Simulation summary

Sc$_{2}$GaO$_{4}$ [Pc]; DFT-r2SCAN; magnetic moment: 0.00 μB per atom
Cu2NiO3 [C2]; r²SCAN+U; density: 6.67 g/cm³; energy above competing phases: 47 meV/atom
MnNiAl [I4mm]; DFT-r2SCAN; magnetic moment: 0.00 μB per atom
BeAl$_{2}$SiN$_{4}$ [I$\bar{4}$]; DFT-r2SCAN; density: 3.26 g/cm³; energy above competing phases: 39 meV/atom; cohesive energy: 5.83 eV/atom
TiRuO4 [P-421m]; DFT-r2SCAN; magnetic moment: 0.00 μB per atom
SrCo$_{2}$NbN$_{3}$ [Cmc2$_{1}$]; DFT-r2SCAN; formation energy: -0.47 eV per atom
Sc2Zr4O8Se2S [P63/mmc]; r²SCAN+rVV10; formation energy: -3.25 eV per atom
Cu$_{3}$AsO$_{4}$ [I$\bar{4}$2m]; DFT-HSE06; calculated band gap: 0.43 eV